Calculated properties

compound  symmetry  case  functional  remark  result
Fe$_{3}$Ag  Pm$\bar{3}$m  neutral Fe vacancy, supercell size: 32 atoms  DFT (PBEsol)  -  average outward displacement of the defect's nearest neighbors -0.004 Å; largest host-atom relaxation distance 0.173 Å
Ge7Si3  P1  neutral Ge vacancy (site 6 of 7), 30-atom cell  PBE0  doubtful: the moment doesn't fit the electron count, so bands are partly filled on this k-mesh  computed HOMO-LUMO gap 0.000 eV; total spin moment per cell 1 μB; maximum local spin moment 0.096 μB
TiP-type HfAs  P6$_{3}$/mmc  (11$\bar{2}$0) surface, t$_{film}$ = 3.8 Å  DFT (PBEsol)  -  ⟨d$_{NN}$⟩ 2.620 Å; slab thickness between the outermost nuclei 2.617 Å; minimum interatomic distance 2.620 Å
Zr$_{2}$CN  R$\bar{3}$m  neutral C vacancy, supercell size: 28 atoms  DFT (PBE)  -  mean density of states in a window of roughly ±0.4 eV centred on E$_{F}$ 0.268 states/eV per atom